[DFT (PBEsol)] RbZnP [P-6m2]: hole mass (harmonic mean over directions) = 0.240 m_e, shear modulus (Hill average) = 26.83 GPa, Young's modulus (Hill average) = 65.65 GPa, elastic constant C11 = 112.0 GPa, elastic constant C12 = 32.86 GPa
[DFT (PBEsol)] Zn2Mg2BeSeTe4 [Cm]: hole mass (harmonic mean over directions) = 0.339 m_e
[PBEsol+D3] SnF4 [C2/c] (remark: doubtful): hole mass (harmonic mean over directions) = 2.446 m_e
[r2SCAN meta-GGA] Pd2BaS4 [P21/m], under biaxial strain of +1.6% in the (001) plane (remark: doubtful): hole mass (harmonic mean over directions) = 1.326 m_e